Calculated properties

Q: What does HSE06 on r2SCAN geometries give for an O atom (bonded to 1 Ga and 3 Zn; to 1 Ga and 2 Zn without the defect; 3.56 Å from the defect) at an O vacancy holding two H (charge 0; as two H on metals; the missing O was bonded to 1 Ga and 3 Zn; nearest metals Zn at 2.0 Å, Zn at 2.1 Å, Ga at 2.6 Å, Zn at 2.8 Å and Zn at 3.3 Å) in a-In–Ga–Zn–O with cation ratio In:Ga:Zn = 1:3:6 (remark: such values missed their lab check; a learned potential made the glass)?
A: The ¹⁷O NMR quadrupolar coupling parameter C_Q is 3.65 MHz.